Computed values

formula  case  functional  remark  A_iso(⁹³Nb) [MHz]  axial part (A∥ − A_iso)/2 of the niobium-93 hyperfine tensor [MHz]
baddeleyite-type HfO2  Ba_Hf-Nb_Hf, charge 0, spin 1/2, about C1 symmetry, nucleus: Nb with 7 O at 1.82 to 2.28 Å, part of the defect, 4.68 Å from the atom with the most spin  DD-PBE0 on HSE06 geometries  transition-metal guests' couplings missed their lab check; this charge is never the stable one  -0.49  0.20